compound, system, method, remark, ¹⁷O C_Q [MHz]
InGaZnO₄ in the amorphous phase, "O atom (bonded to 2 In, 1 Ga and 1 Zn; 2.97 Å from the defect) at an O vacancy holding two H (charge 0; as two H on metals; the missing O was bonded to 1 Ga and 3 Zn; nearest metals Zn at 1.7 Å, Zn at 1.9 Å, Zn at 2.5 Å, Ga at 3.1 Å and In at 3.4 Å)", LAK on r2SCAN geometries, such values missed their lab check; a learned potential made the glass, -1.51